Computed values

crystal, space group, case, functional, result
Sc3GaO6, R3, keeping the In3GaO6 lattice, PBE0, calculated band gap 6.6 eV
Ga3AlO6, Cm, -, MACE-MPA-0+D3(BJ) (machine-learned potential), energy of formation -2.4 eV/atom
GeSi2, P-3m1, -1.2% strain applied along the [1-100] axis, GFN1-xTB (tight binding), lowest optical phonon at the zone centre (negative if imaginary) 59.87 cm⁻¹
Fe5Co3, Cmmm, biaxially strained by +0.75% in the (001) plane, PBE, longest distance from Fe to its first shell of neighbours 2.483 Å; strain normal to the (001) plane -0.523 %